crystal & case & method & remark & result \\
\hline
the gas-phase protolysis MoF6 + N2H4 → Mo(NH2NH)F5 + HF & - & CCSD(T)//ωB97X-D3(BJ) & the same calculation in ωB97M-V missed its lab check on activation energies; its basis overbinds saddles with such heavy atoms, so the barrier is probably too low & enthalpy barrier at 298 K with respect to the free reactants on the singlet potential energy surface 18.0 kJ mol⁻¹ \\
Ga,Nb-codoped polar orthorhombic Hf0.5Zr0.5O2 (Pca2₁) with 12.5% Ga and 12.5% Nb on the cation sites & stress-free, one quasi-random Hf12Zr12Ga4Nb4O64 cell, uniform polarization reversal with the polar and spacer layers swapping roles & r²SCAN+rVV10 & - & average relative displacement of anions and cations on polarization reversal 0.447 angstrom; effective charge per anion over the polarisation reversal path -1.95 e \\